- Ba2YCu2CoO7 (Pmmm), (011) facet, O termination above CuO: r²SCAN workfunction 4.47 eV
- SiP2Se6 (R3): r²SCAN+rVV10 theoretical bandgap in the monolayer limit 1.64 eV, theoretical smallest direct gap of the isolated layer 1.74 eV
- Y8C3N (R-3m): r²SCAN+rVV10 net spin moment 0.11 μB per atom
- Ni3Fe4(PO4)6 (P-1), (010) facet, a half-occupied layer of O termination above a half-occupied layer of O and FeO: r²SCAN+U position of filled surface states above the valence band edge 0.18 eV, direction-averaged surface stress (tensile positive) 2.5 N/m